Computed values

| compound | symmetry | case | method | result |
|---|---|---|---|---|
| RaMnN3 | Cmcm, no. 63 | neutral V_Mn, periodic cell with 30 atoms | DFT (PBEsol) | mean outward relaxation of the nearest neighbours around the defect 0.389 angstrom; largest host-atom relaxation distance 0.618 angstrom |
| TiVS4 | I41md | - | optB86b-vdW+SOC | calculated band gap 0.0 eV |